Simulation summary

## low-density a-InGaZnO₄ (ρ = 5.53 g/cm³), O atom (bonded to 1 In and 3 Zn; to 2 In and 2 Zn without the defect; 2.86 Å from the defect) at an O vacancy holding one H (charge -1; as H on metal; the missing O was bonded to 3 In and 1 Ga; nearest metals Ga at 2.0 Å, In at 2.2 Å, In at 2.3 Å, In at 2.7 Å and In at 3.0 Å)
LAK on r2SCAN geometries results
remark: such values missed their lab check; a learned potential made the glass; metals trap two of the electrons, and in HSE06 such forms are almost never as stable as charge +1
NQCC C_Q for ¹⁷O: 3.22 MHz